Calculations on ZrRuCu (Cmcm) with isotropic Eliashberg theory in r2SCAN yield a superconducting Tc within the isotropic approximation to Eliashberg theory of 1.4 K.
Calculations on YIn7 (Fm-3m) with isotropic Eliashberg theory in r2SCAN yield a superconducting Tc within the isotropic approximation to Eliashberg theory of 3.1 K.